Compound & Symmetry & Functional & G [GPa] & Modulus of elasticity in tension [GPa] & Poisson ratio (ν) & ρ [g cm⁻³] & Modulus of hydrostatic compression [GPa] & Elastic anisotropy (universal index) \\
\hline
Sr$_2$ScGaTe$_5$ & Cmc2$_1$ & r2SCAN+rVV10 & 20.2 & 51.3 & 0.27 & 5.38 & 36.3 & 0.64 \\